DFT results

gas-phase dissociative ionization e⁻ + MoCp2Br → MoCpBr⁺ + Cp + 2 e⁻ by PBE0-D3(BJ)//ωB97X-D3(BJ) (remark: not checked against measurements) → thermodynamic threshold energy at 0 K 10.03 eV
the gas-phase dissociative ionization e⁻ + AlMe2(Me-amd) → AlMe(Me-amd)⁺ + CH3 + 2 e⁻, Me-amd: N,N'-dimethylacetamidinato by ωB97M-V//ωB97X-D3(BJ) (remark: not checked against measurements) → thermodynamic threshold energy at 0 K 8.53 eV
gas-phase dissociative electron attachment e⁻ + GaMe2Cl → GaMe2⁻ + Cl by ωB97M-V//ωB97X-D3(BJ) (remark: not checked against measurements) → thermodynamic threshold energy at 0 K 3.74 eV
production of SH⁻ plus Nb(SH)$_{4}$ by dissociative attachment of a free electron to vapor-phase Nb(SH)$_{5}$ by r2SCAN-D4//ωB97X-D3(BJ) (remark: not checked against measurements) → thermodynamic threshold energy at 0 K -0.15 eV
gas-phase electron-impact dissociative ionization e + RuI(CO)$_{3}$ → Ru(CO)$_{3}$⁺ + I + 2e by ωB97M-V//ωB97X-D3(BJ) (remark: not checked against measurements) → thermodynamic threshold energy at 0 K 9.74 eV
dissociative attachment process e + WFCl$_{4}$ → F⁻ + WCl$_{4}$ in the gas phase by B2GP-PLYP-D3(BJ)//ωB97X-D3(BJ) (remark: not checked against measurements) → thermodynamic threshold energy at 0 K 0.99 eV
Mo(CO)2(PH3)⁻ + CO⁺ ion-pair channel of gas-phase Mo(CO)3(PH3) under electron impact by r2SCAN-D4//ωB97X-D3(BJ) (remark: not checked against measurements) → thermodynamic threshold energy at 0 K 14.92 eV
the gas-phase dissociative electron attachment e⁻ + Ti(MeCp)I3 → TiI3 + MeCp⁻ by B2GP-PLYP-D3(BJ)//ωB97X-D3(BJ) (remark: not checked against measurements) → thermodynamic threshold energy at 0 K 2.30 eV
gas-phase dissociative electron attachment e⁻ + MoCpCl2 → MoCl2 + Cp⁻ by PBE0-D3(BJ)//ωB97X-D3(BJ) (remark: not checked against measurements) → thermodynamic threshold energy at 0 K 2.01 eV
reaction GaH(NH$_{3}$)(g) + e⁻ → GaH⁻(g) + NH$_{3}$(g) by CCSD(T)//ωB97X-D3(BJ) (remark: not checked against measurements) → thermodynamic threshold energy at 0 K 0.25 eV
gas-phase ion-pair formation e⁻ + MoEtCl → MoEt⁺ (rearranged) + Cl⁻ + e⁻ by r2SCAN-D4//ωB97X-D3(BJ) (remark: not checked against measurements) → thermodynamic threshold energy at 0 K 7.60 eV
the gas-phase dissociative ionization e⁻ + La(NH2)3 → La(NH2)2⁺ + NH2 + 2 e⁻ by ωB97M-V//ωB97X-D3(BJ) (remark: not checked against measurements) → thermodynamic threshold energy at 0 K 8.88 eV
formation of the Zr(NCO)$_{3}$⁺/NCO⁻ ion pair in electron collisions with free Zr(NCO)$_{4}$ molecules by r2SCAN-D4//ωB97X-D3(BJ) (remark: not checked against measurements) → thermodynamic threshold energy at 0 K 8.90 eV
gas-phase dissociative ionization e⁻ + HNsBu2 → NsBu2⁺ (rearranged) + H + 2 e⁻, parent molecule: di-sec-butylamine by r2SCAN-D4//ωB97X-D3(BJ) → thermodynamic threshold energy at 0 K 8.30 eV
gas-phase dissociative ionization e⁻ + Si(OtBu)3 → Si(OtBu)2 + OtBu⁺ (rearranged) + 2 e⁻ by B2GP-PLYP-D3(BJ)//ωB97X-D3(BJ) (remark: not checked against measurements) → thermodynamic threshold energy at 0 K 8.87 eV
gas-phase dissociative ionization e⁻ + MoOCl(NMe2) → MoCl(NMe2) + O⁺ + 2 e⁻ by r2SCAN-D4//ωB97X-D3(BJ) (remark: not checked against measurements; a ground state's spin is unsure) → thermodynamic threshold energy at 0 K 20.32 eV